Computed values

| Formula | System | Method | Remark | Result |
|---|---|---|---|---|
| amorphous ternary oxide containing indium and zinc in a mole ratio of 1 to 5 | 12 In atoms, defect-free, quenched sample 1 | HSE06 on r2SCAN geometries | such values missed their lab check, which had only other elements; a learned potential made the glass | all-site mean magnitude of C_Q (e²qQ/h) for ¹¹⁵In 204 MHz; average absolute ¹¹⁵In NQCC (C_Q) across the 8 sites bonded to 5 O atoms 219 MHz; average absolute ¹¹⁵In NQCC (C_Q) across the 4 sites bonded to 6 O atoms 173 MHz |
| amorphous InGaZnO4 of low density (5.24 g/cm³) | defect-free | r2SCAN with semicore states | such values missed their lab check, which had only other elements; a learned potential made the glass | mean absolute ¹¹⁵In quadrupolar coupling constant C_Q averaged over 8 quenched samples 237 MHz; ¹¹⁵In NMR quadrupolar coupling C_Q (mean absolute value, minimum over 8 melt-quench models) 225 MHz; ¹¹⁵In NMR quadrupolar coupling C_Q (mean absolute value, maximum over 8 melt-quench models) 249 MHz; scatter (1σ) of the mean size of the quadrupole coupling C_Q of ¹¹⁵In (over 8 quenched samples) 8 MHz |
| amorphous In-Ga-Zn oxide (In:Ga:Zn = 1:3:2) | 12 In atoms, defect-free, quenched sample 7 | r2SCAN with semicore states | such values missed their lab check, which had only other elements; a learned potential made the glass | all-site mean magnitude of C_Q (e²qQ/h) for ¹¹⁵In 236 MHz; average absolute ¹¹⁵In NQCC (C_Q) across the 7 sites bonded to 5 O atoms 243 MHz; average absolute ¹¹⁵In NQCC (C_Q) across the 3 sites bonded to 6 O atoms 261 MHz |
| amorphous In-Zn oxide (In:Zn = 1:3) | defect-free | r2SCAN meta-GGA | such values missed their lab check, which had only other elements; a learned potential made the glass | mean absolute ¹¹⁵In quadrupolar coupling constant C_Q averaged over 4 quenched samples 188 MHz; ¹¹⁵In NMR quadrupolar coupling C_Q (mean absolute value, minimum over 4 melt-quench models) 179 MHz; ¹¹⁵In NMR quadrupolar coupling C_Q (mean absolute value, maximum over 4 melt-quench models) 200 MHz; scatter (1σ) of the mean size of the quadrupole coupling C_Q of ¹¹⁵In (over 4 quenched samples) 9 MHz |
| amorphous In-Ga-Zn-O (In:Ga:Zn = 4:2:3) | 32 In atoms, defect-free, quenched sample 3 | r2SCAN meta-GGA | such values missed their lab check, which had only other elements; a learned potential made the glass | all-site mean magnitude of C_Q (e²qQ/h) for ¹¹⁵In 198 MHz; average absolute ¹¹⁵In NQCC (C_Q) across the 3 sites bonded to 4 O atoms 270 MHz; average absolute ¹¹⁵In NQCC (C_Q) across the 14 sites bonded to 5 O atoms 210 MHz; average absolute ¹¹⁵In NQCC (C_Q) across the 14 sites bonded to 6 O atoms 177 MHz |
| amorphous ternary oxide containing indium and gallium in a mole ratio of 2 to 1 | 48 In atoms, defect-free, quenched sample 2 | LAK on r2SCAN geometries | such values missed their lab check, which had only other elements; a learned potential made the glass | all-site mean magnitude of C_Q (e²qQ/h) for ¹¹⁵In 206 MHz; average absolute ¹¹⁵In NQCC (C_Q) across the 3 sites bonded to 4 O atoms 210 MHz; average absolute ¹¹⁵In NQCC (C_Q) across the 11 sites bonded to 5 O atoms 228 MHz; average absolute ¹¹⁵In NQCC (C_Q) across the 30 sites bonded to 6 O atoms 194 MHz; average absolute ¹¹⁵In NQCC (C_Q) across the 4 sites bonded to 7 O atoms 230 MHz |
| amorphous In-Ga-Zn oxide (In:Ga:Zn = 1:1:4) | 12 In atoms, defect-free, quenched sample 3 | r2SCAN with semicore states | such values missed their lab check, which had only other elements; a learned potential made the glass | all-site mean magnitude of C_Q (e²qQ/h) for ¹¹⁵In 233 MHz; average absolute ¹¹⁵In NQCC (C_Q) across the 8 sites bonded to 5 O atoms 218 MHz; average absolute ¹¹⁵In NQCC (C_Q) across the 4 sites bonded to 6 O atoms 263 MHz |
| amorphous In-Ga-Zn-O (In:Ga:Zn = 3:1:1) | 42 In atoms, defect-free, quenched sample 3 | r2SCAN with semicore states | such values missed their lab check, which had only other elements; a learned potential made the glass | all-site mean magnitude of C_Q (e²qQ/h) for ¹¹⁵In 212 MHz; average absolute ¹¹⁵In NQCC (C_Q) across the 18 sites bonded to 5 O atoms 234 MHz; average absolute ¹¹⁵In NQCC (C_Q) across the 23 sites bonded to 6 O atoms 193 MHz |
| amorphous ternary oxide containing indium and gallium in a mole ratio of 1 to 1 | 36 In atoms, defect-free, quenched sample 1 | HSE06 on r2SCAN geometries | such values missed their lab check, which had only other elements; a learned potential made the glass | all-site mean magnitude of C_Q (e²qQ/h) for ¹¹⁵In 225 MHz; average absolute ¹¹⁵In NQCC (C_Q) across the 13 sites bonded to 5 O atoms 246 MHz; average absolute ¹¹⁵In NQCC (C_Q) across the 20 sites bonded to 6 O atoms 210 MHz |
| amorphous In-Ga-Zn-O (In:Ga:Zn = 2:1:2) | 28 In atoms, defect-free, quenched sample 4 | LAK on r2SCAN geometries | such values missed their lab check, which had only other elements; a learned potential made the glass | all-site mean magnitude of C_Q (e²qQ/h) for ¹¹⁵In 189 MHz; average absolute ¹¹⁵In NQCC (C_Q) across the 14 sites bonded to 5 O atoms 199 MHz; average absolute ¹¹⁵In NQCC (C_Q) across the 13 sites bonded to 6 O atoms 179 MHz |
| amorphous In-Zn oxide (In:Zn = 1:1) | 36 In atoms, defect-free, quenched sample 3 | HSE06 on r2SCAN geometries | such values missed their lab check, which had only other elements; a learned potential made the glass | all-site mean magnitude of C_Q (e²qQ/h) for ¹¹⁵In 207 MHz; average absolute ¹¹⁵In NQCC (C_Q) across the 15 sites bonded to 5 O atoms 233 MHz; average absolute ¹¹⁵In NQCC (C_Q) across the 21 sites bonded to 6 O atoms 189 MHz |
| amorphous In-Ga-Zn-O (In:Ga:Zn = 2:1:1) | 36 In atoms, defect-free, quenched sample 1 | r2SCAN with semicore states | such values missed their lab check, which had only other elements; a learned potential made the glass | all-site mean magnitude of C_Q (e²qQ/h) for ¹¹⁵In 219 MHz; average absolute ¹¹⁵In NQCC (C_Q) across the 24 sites bonded to 5 O atoms 225 MHz; average absolute ¹¹⁵In NQCC (C_Q) across the 11 sites bonded to 6 O atoms 207 MHz |
| amorphous In-Ga-Zn oxide (In:Ga:Zn = 1:1:2) | 18 In atoms, defect-free, quenched sample 4 | r2SCAN meta-GGA | such values missed their lab check, which had only other elements; a learned potential made the glass | all-site mean magnitude of C_Q (e²qQ/h) for ¹¹⁵In 201 MHz; average absolute ¹¹⁵In NQCC (C_Q) across the 7 sites bonded to 5 O atoms 240 MHz; average absolute ¹¹⁵In NQCC (C_Q) across the 9 sites bonded to 6 O atoms 174 MHz |
| amorphous In-Ga-Zn oxide (In:Ga:Zn = 3:1:2) | 36 In atoms, defect-free, quenched sample 4 | r2SCAN meta-GGA | such values missed their lab check, which had only other elements; a learned potential made the glass | all-site mean magnitude of C_Q (e²qQ/h) for ¹¹⁵In 220 MHz; average absolute ¹¹⁵In NQCC (C_Q) across the 16 sites bonded to 5 O atoms 243 MHz; average absolute ¹¹⁵In NQCC (C_Q) across the 19 sites bonded to 6 O atoms 194 MHz |